DFT results

| formula | space group | theory | remark | result |
|---|---|---|---|---|
| GaAl₄P₂As₃ | No. 119 | PET-OMat-S (machine-learned potential) | - | formation energy -0.49 eV/atom |
| KRuF6 | P312 | SevenNet-0 (machine-learned potential) | - | formation energy -2.08 eV/atom |
| VGeP | P4/nmm | revTPSS | - | density of states within about 0.2 eV of the Fermi level 0.294 states/eV per atom |
| Zr₄NiCo | No. 97 | HSE | without LO-TO splitting | highest zone-center phonon 203 cm-1 |